Calculated properties

## Pt8NiAg in P2/m
PET-OMat-S (machine-learned potential) results
S-wave velocity of the polycrystalline material: 1.675 km/s
θD^el: 226.8 K

## Y3AuAg2 in P-3m1
r2SCAN meta-GGA results
calculated density: 8.001 g cm⁻³
average nearest-neighbor distance: 3.086 angstrom
a-axis length: 5.099 angstrom
length of lattice vector c: 6.263 angstrom
average Au-site bond length (8 nearest neighbors): 3.111 angstrom